Ti2HfSrBa2O9 (Cmmm) was studied in DFT (r2SCAN), where its formation energy equals -3.55 eV atom⁻¹.
GeSi5 (Imm2) was studied in MACE-MPA-0 (machine-learned potential), where its formation energy equals 0.01 eV atom⁻¹.
the gold thallium selenide AuTlSe2 (I-4m2) was studied in DFT (LDA) (remark: doubtful: it includes the strain energy of another functional's geometry), where its formation energy equals 0.07 eV atom⁻¹.
the aluminum indium fluoride Al2InF9 (P-3m1) was studied in WC, where its formation energy equals -3.17 eV atom⁻¹.
Within DFT (r2SCAN), ZnCdSeTe (R3m) is found to have a formation energy of -0.67 eV atom⁻¹.
Within PET-OMAD-S (machine-learned potential), AlGa2P2As (P3m1) is found to have a formation energy of -0.40 eV atom⁻¹.
the strontium calcium silicide SrCaSi (Pnma) was studied in PET-OMAD-S (machine-learned potential), where its formation energy equals -0.48 eV atom⁻¹.
Si3Ge3N8 (Pm) was studied in DFT (PBE) (remark: doubtful: it includes the strain energy of another functional's geometry), where its formation energy equals -0.55 eV atom⁻¹.
Pb3CdTe4 (R-3m) was studied in DFT (r2SCAN) (remark: doubtful: it includes the strain energy of another functional's geometry), where its formation energy equals -0.47 eV atom⁻¹.
Within DFT (LDA), Hg2Cd10SeSTe10 (P1) (remark: doubtful: it includes the strain energy of another functional's geometry) is found to have a formation energy of -0.35 eV atom⁻¹.
Within DFT (PBEsol), the tantalum silicide Ta2Si (I4/mcm) is found to have a formation energy of -0.60 eV atom⁻¹. As measured, it has a formation enthalpy of -125.6 kJ/mol (298 K).
A two-dimensional (2D) nanosheet of tungsten molybdenum oxide WMoO4 (Cm) (1-layer) was studied in DFT (r2SCAN) (remark: doubtful: it includes the strain energy of another functional's geometry), where its formation energy equals -2.05 eV atom⁻¹.
Within rev-vdW-DF2, PbGe3SSe3 (Pm) is found to have a formation energy of -0.34 eV atom⁻¹.
Within DFT (r2SCAN), Al3P2As (Imm2) (remark: doubtful: it includes the strain energy of another functional's geometry) is found to have a formation energy of -0.70 eV atom⁻¹.
Within PET-MAD-S 1.6+D3(BJ) (machine-learned potential), a two-dimensional (2D) nanosheet of rhombohedral In2ZnS4 (1-layer) is found to have a formation energy of -0.78 eV atom⁻¹.
Within DFT (PBE), RuZrSrBaO6 (F-43m) (remark: doubtful: it includes the strain energy of another functional's geometry) is found to have a formation energy of -2.53 eV atom⁻¹.
ZrSSe (P3m1) was studied in PBE+D3(BJ), where its formation energy equals -1.50 eV atom⁻¹.
Within optB88-vdW, the Pd-Ag-Cu-Sn compound Pd3Ag2CuSn2 (Pmm2) (remark: doubtful: it includes the strain energy of another functional's geometry) is found to have a formation energy of -0.20 eV atom⁻¹.
the potassium silver sulfide K2Ag4S3 (C2/m) was studied in DFT (LDA) (remark: doubtful: it includes the strain energy of another functional's geometry), where its formation energy equals -0.53 eV atom⁻¹.
Within DFT (LDA), CrGe2Se2S (Immm) is found to have a formation energy of -0.22 eV atom⁻¹.
Within DFT (PBE), Cs2LiSbI5Br (Pm) is found to have a formation energy of -1.14 eV atom⁻¹.
Y3Sb2As (Immm) was studied in SevenNet-l3i5 (machine-learned potential), where its formation energy equals -1.26 eV atom⁻¹.
A two-dimensional (2D) nanosheet of WNbS2Se2 (Cm) (1-layer) was studied in PET-OMat-S (machine-learned potential) (remark: doubtful: it includes the strain energy of another functional's geometry), where its formation energy equals -0.82 eV atom⁻¹.
Within DFT (r2SCAN), rock-salt PbS (remark: doubtful: it includes the strain energy of another functional's geometry) is found to have a formation energy of -0.70 eV atom⁻¹. When it is measured, the formation enthalpy is -99 kJ/mol (298 K).